Calculated properties

Formula & Symmetry & System & Functional & Remark & Relative energy vs. the P4mm polymorph [meV atom⁻¹] \\
\hline
rhombohedral BaTiO3 & R3m & - & LDA & - & -0.35 \\
cubic PTO & Pm$\bar{3}$m, #221 & Pmmm prior to relaxation & PBEsol & doubtful: it includes the strain energy of another functional's geometry & 12.29 \\